## Ca3BaO (Pm-3m)
SevenNet-0 (machine-learned potential) results
volume per atom: 29 Å³/atom

## cubic VNi2Sb (#225)
DFT (PBE) results
ρ: 8.629 g/cm^3
mean distance to the closest neighbouring atom: 2.627 Å
a: 6.067 Å
mean distance d_avg of the 8 nearest atoms from the V site: 2.627 Å